Q: What does DFT (r2SCAN) give for the (012) face of Lu3CuO6 in P-1 (terminated by O over O and LuO)?
A: The surface relaxation Δz of the outer O atoms (relative to the slab center, outward positive) is -0.09 Å.

Q: What does DFT (r2SCAN) give for the (100) face of silver vanadium phosphorus oxide in C2/m (terminated by O over O)?
A: The surface relaxation Δz of the outer O atoms (relative to the slab center, outward positive) is -0.21 Å.

Task: estimate the r²SCAN+rVV10 result for the (201) face of SrGe2F6 in C2/m (terminated by F over GeF2).
Answer: surface relaxation Δz of the outer F atoms (relative to the slab center, outward positive) -0.12 Å

Q: What does r²SCAN+rVV10 give for the (001) face of Cs3AlP2 in P2_1/c (terminated by Cs over Cs, P, Cs, P, Cs, Cs and Al)?
A: The surface relaxation Δz of the outer Cs atoms (relative to the slab center, outward positive) is 0.00 Å.

Task: estimate the DFT (r2SCAN) result for the (100) face of PtGaTaO6 in P4_2nm (terminated by 3 O over PtGaTa).
Answer: surface relaxation Δz of the outer O atoms (relative to the slab center, outward positive) 0.10 Å

Task: estimate the r²SCAN+rVV10 result for the (010) surface of Cs2PdSb2 in Cmcm (ending in Cs over CsSb2).
Answer: surface relaxation Δz of the outer Cs atoms (relative to the slab center, outward positive) 0.01 Å

Task: estimate the DFT (r2SCAN) result for the (100) face of CoNi5 in P4/mmm (terminated by a half-occupied layer of CoNi2 over 3 Ni).
Answer: surface relaxation Δz of the outer Co atoms (relative to the slab center, outward positive) -0.17 Å and surface relaxation Δz of the outer Ni atoms (relative to the slab center, outward positive) -0.14 Å

Q: What does DFT (r2SCAN) give for the (110) surface of Ca2Au2Pb in P4/mbm (ending in half a plane of Pb over Ca)?
A: The surface relaxation Δz of the outer Pb atoms (relative to the slab center, outward positive) is -0.17 Å.